DFT results

Task: estimate the r²SCAN ΔSCF on r²SCAN+rVV10 geometries result for an N atom (in C4H12NSi; bonded to H, C and Si; accepting an H bond from O, donating an H bond to O) of the adsorbed product of the step O-H* + SiH2(NHtBu)2 → O-SiH2(NHtBu)* + tBuNH2 on SiO2(101) (α-cristobalite, single SiOH: 4.9 nm⁻²) (coverage 0.61 per nm²) (remark: its lab check passed, but had no case like this; the product may have lower forms).
Answer: core-level N 1s binding energy (from the vacuum level of the adsorbate-free surface, calibrated to one measured line) 404.04 eV

Task: estimate the HSE06 ΔSCF on r²SCAN+rVV10 geometries result for an N atom (in C6H18HfN3; bonded to 2 C and Hf; one of 3 alike) of the adsorbed product of the step N-H* + Hf(NMe2)4 → N-Hf(NMe2)3* + HNMe2 on NH2- and NH-covered beta-phase Si3N4(10-10) (4.5 and 4.5 per nm², respectively) (coverage 0.76 per nm²) (remark: its lab check passed, but had no case like this; the product may have lower forms).
Answer: core-level N 1s binding energy (from the vacuum level of the adsorbate-free surface, calibrated to one measured line) 401.55 eV and core-level N 1s binding-energy shift (relative to the substrate's own line) 0.14 eV

Task: estimate the HSE06 ΔSCF on r²SCAN+rVV10 geometries result for an N atom (bonded to 2 C and Hf, and to Hf of the surface; one of 2 alike) of intact adsorbed Hf(NMe2)4 on clean monoclinic HfO2(-111) surface (coverage 0.76 per nm²) (remark: its lab check passed, but had no case like this).
Answer: core-level N 1s binding energy (from the vacuum level of the adsorbate-free surface, calibrated to one measured line) 402.90 eV

Task: estimate the HSE06 ΔSCF on r²SCAN+rVV10 geometries result for a surface N atom (bonded to H and 3 Al; level with the adsorbate-free surface's top heavy atom) beside reacted iPrOH (split into C3H7O (on Al) and H (on N)) on bare (10-10) face of AlN (coverage 1.08 per nm²) (remark: its lab check passed, but had no case like this; other products may be lower).
Answer: core-level N 1s binding energy (from the vacuum level of the adsorbate-free surface, calibrated to one measured line) 402.17 eV and core-level N 1s binding-energy shift (relative to the substrate's own line) 1.05 eV

Q: What does RPBE ΔSCF on r²SCAN+rVV10 geometries give for an N atom (in H3N2; bonded to 2 H and N, and to Ru of the surface) of the adsorbed product of the step N2H4 → NHNH2* + H* (N2H4 dissociates at a bond to H) on bare Ru(0001) surface (coverage 0.99 per nm²) (remark: the product may have lower forms)?
A: The core-level N 1s binding energy (from the Fermi level, calibrated to one measured line) is 400.47 eV.

Task: estimate the r²SCAN ΔSCF on r²SCAN+rVV10 geometries result for an N atom (in N2; bonded to N) of reacted N2O (split into N2 (on Ti) and O (on Ti)) on bare TiN(100) (coverage 0.86 per nm²) (remark: its lab check passed, but had no case like this; other products may be lower).
Answer: core-level N 1s binding energy (from the Fermi level, calibrated to one measured line) 399.80 eV, core-level N 1s binding-energy shift (relative to the substrate's own line) 2.58 eV, initial-state part of the N 1s shift (relative to the substrate's own line) 2.84 eV and final-state (screening) part of the N 1s shift (relative to the substrate's own line) -0.26 eV